crystal	system	theory	remark	hydrogen-to-deuterium isotope effect on the forward reaction rate at 125 °C	hydrogen-to-deuterium isotope effect on the forward reaction rate at 400 °C
a regular O atom near the interface of amorphous SiO2 on amorphous InGaZnO4	2.2 Å into the amorphous InGaZnO4 from interface 2, total charge +1, reaction: O-H → H on another O, sought towards the channel's middle	r2SCAN + harmonic transition-state theory	one path at one site in one model; only H's modes are counted; no tunnelling; not checked against measurements	3.6	2.3